First-principles data

SrPt4Ge4 (I4/m)
functional: r2SCAN
formation energy from the elements: -0.55 eV per atom